Calculated properties

Task: estimate the r2SCAN+rVV10 result for GaAsO3 in R-3.
Answer: G 31 GPa and E-modulus 77 GPa

Task: estimate the HSE result for H2O in I41/amd.
Answer: theoretical minimum direct band gap 7.80 eV
Experiment gives H2O (ice, P63/mmc) an optical gap of 7.4 eV (ultraviolet absorption edge).